First-principles data

With hybrid DFT (HSE06), we obtain for O12PbSn7 [P1] (remark: doubtful: it includes the strain energy of another functional's geometry) an energy of mixing from Pb2O3 and Sn2O3 in the P21/c structure of 69.07 meV/atom.